r²SCAN molecular dynamics predicts that the phosphorus recoil atom in cubic gallium phosphide (F-43m, No. 216) (144-atom simulation box at 0 K, 4 bonded Ga neighbours, knock-on along [1 0.08 0.09] at 55° to the direction towards one of them, Ga atom 4.3 Å forward along the recoil axis and 1.4 Å off it) (remark: not checked against measurements) has a displacement threshold energy E_d for creating a stable defect of any kind of 15.0 eV and an E_d (Frenkel defect, not necessarily of the primary knock-on atom) of 15.0 eV. CCSD(T)//ωB97X-D3(BJ) gives the reaction Mn(O2CH)2(g) + e⁻ → Mn(O2CH)⁺(g) + O2CH(g) + 2e⁻ (remark: not checked against measurements) a thermodynamic threshold (T = 0 K) of 12.42 eV.